ωB97X-D3(BJ) predicts that a gas-phase MoO2I2 + SiCl2 → MoO2(SiCl2I)I insertion intermediate (singlet, with both the old and the new bonds) has a ΔS(298 K, 1 bar) relative to separated reactants of -174.5 J/(mol K) and a sum of Hirshfeld atomic charges Σq over the fragment from reactant 1 of -0.09 e.
ωB97X-D3(BJ) gives the reactant complex of the gas-phase addition MoO2I2 + CH3OH → MoO(CH3O)(OH)I2 (singlet) a ΔS(298 K, 1 bar) relative to separated reactants of -152.5 J/(mol K) and a sum of Hirshfeld atomic charges Σq over the fragment from reactant 1 of -0.13 e.
ωB97X-D3(BJ) predicts that the product complex of the gas-phase protolysis Ti(N(CH3)2)4 + N2H4 → Ti(N(CH3)2)3(NH2NH) + HN(CH3)2 (singlet) has a ΔS(298 K, 1 bar) relative to separated reactants of -188.2 J/(mol K) and a sum of Hirshfeld atomic charges Σq over the fragment from reactant 1 of 0.05 e.
ωB97X-D3(BJ) gives the product complex of the gas-phase reaction MoCl5 + Si(OCH3)(OSiH3)3 → Mo(OSi(OSiH3)3)Cl4 + CH3Cl (doublet; second reactant: a molecular model of a methoxy group; surface modeled: silica) a ΔS(298 K, 1 bar) relative to separated reactants of -215.1 J/(mol K), a sum of Hirshfeld atomic charges Σq over the fragment from reactant 1 of 0.07 e and an excess of spin-up over spin-down electrons on the first reactant's atoms of 1.01.
ωB97X-D3(BJ) gives the precursor complex in the gas-phase formation of Si(CH3)3(OB(OSiH3)2) and CH3OH from Si(CH3)3(OCH3) and B(OH)(OSiH3)2 (singlet; second reactant: a molecular model of boron's hydroxyl; surface modeled: silica) a ΔS(298 K, 1 bar) relative to separated reactants of -161.9 J/(mol K) and a sum of Hirshfeld atomic charges Σq over the fragment from reactant 1 of 0.11 e.
ωB97X-D3(BJ) predicts that the entrance complex for the MoO2F + SiH3F abstraction channel of the gas-phase MoO2F2 + SiH3 reaction (doublet) has a ΔS(298 K, 1 bar) relative to separated reactants of -134.5 J/(mol K), a bond length d_Mo–Si of the additional bond between the two reacting species of 2.78 Å, a Mo-Si Mayer bond order (extra bond between the reactants) of 0.48, a sum of Hirshfeld atomic charges Σq over the fragment from reactant 1 of -0.19 e and an excess of spin-up over spin-down electrons on the first reactant's atoms of 0.49.
ωB97X-D3(BJ) gives the entrance complex for the IrCl2 + CH3Cl abstraction channel of the gas-phase IrCl3 + CH3 reaction (quartet) a ΔS(298 K, 1 bar) relative to separated reactants of -149.9 J/(mol K), a bond length d_Ir–C of the additional bond between the two reacting species of 2.06 Å, an Ir-C Mayer bond order (extra bond between the reactants) of 0.95, a sum of Hirshfeld atomic charges Σq over the fragment from reactant 1 of 0.00 e and an excess of spin-up over spin-down electrons on the first reactant's atoms of 2.89.
ωB97X-D3(BJ) gives an intermediate in the gas-phase oxidative addition of SiH4 to CuCl to give CuH(SiH3)Cl (singlet, with both the old and the new bonds) a ΔS(298 K, 1 bar) relative to separated reactants of -106.6 J/(mol K) and a sum of Hirshfeld atomic charges Σq over the fragment from reactant 1 of -0.11 e.
ωB97X-D3(BJ) gives the initial complex of MoCl4 with SiH(CH3)3 on the gas-phase ligand-exchange pathway to MoHCl3 + SiCl(CH3)3 (triplet) a ΔS(298 K, 1 bar) relative to separated reactants of -146.8 J/(mol K), a bond length d_Mo–Si of the additional bond between the two reacting species of 3.29 Å, a Mo-Si Mayer bond order (extra bond between the reactants) of 0.16, a sum of Hirshfeld atomic charges Σq over the fragment from reactant 1 of -0.13 e and an excess of spin-up over spin-down electrons on the first reactant's atoms of 1.98.
ωB97X-D3(BJ) predicts that an intermediate species in the vapor-phase ligand exchange of RhF6 with Al(CH3)3 producing Rh(CH3)F5 and Al(CH3)2F (quartet, whose only reacting bonds are the old Rh-F and the new Al-F) has a ΔS(298 K, 1 bar) relative to separated reactants of -138.9 J/(mol K), a bond length d_F–Al of the additional bond between the two reacting species of 1.92 Å, a F-Al Mayer bond order (extra bond between the reactants) of 0.43, a sum of Hirshfeld atomic charges Σq over the fragment from reactant 1 of -0.21 e and an excess of spin-up over spin-down electrons on the first reactant's atoms of 2.01.
ωB97X-D3(BJ) gives the reactant complex for Al(CH3)3 + Si(OCH3)(OSiH3)3 → Al(OSi(OSiH3)3)(CH3)2 + C2H6 in the gas phase (singlet; second reactant: a molecular model of a methoxy group; surface modeled: silica) a ΔS(298 K, 1 bar) relative to separated reactants of -210.0 J/(mol K) and a sum of Hirshfeld atomic charges Σq over the fragment from reactant 1 of -0.25 e.
ωB97X-D3(BJ) gives the Al(CH3)2Cl···SiH2 reactant complex on the gas-phase insertion pathway to Al(SiH2CH3)(CH3)Cl (singlet) a ΔS(298 K, 1 bar) relative to separated reactants of -156.0 J/(mol K), a bond length d_Al–H of the additional bond between the two reacting species of 1.80 Å, an Al-H Mayer bond order (extra bond between the reactants) of 0.35, a bond length d_Cl–Si of the additional bond between the two reacting species of 2.33 Å, a Cl-Si Mayer bond order (extra bond between the reactants) of 0.65 and a sum of Hirshfeld atomic charges Σq over the fragment from reactant 1 of 0.06 e.